1. a-InGaO (In:Ga = 1:2), hydroxyl's O at interstitial H (charge +1): LAK on r2SCAN geometries (remark: such values missed their lab check; a learned potential made the glass; some sites aren't minima in HSE06; some sites include a lasting rearrangement of the glass) mean magnitude of the ¹⁷O quadrupolar coupling constant C_Q over the 10 sites coordinated by 1 In and 1 Ga 6.38 MHz, mean magnitude of the ¹⁷O quadrupolar coupling constant C_Q over the 4 sites coordinated by 1 In and 2 Ga 5.54 MHz